Computed values

According to TPSS, monoclinic HfZrTi2O8 (P2, #3) (remark: doubtful: it includes the strain energy of another functional's geometry) has a mixing enthalpy with respect to P2/c HfTiO4 and P2/c ZrTiO4 of 0.136 meV atom⁻¹.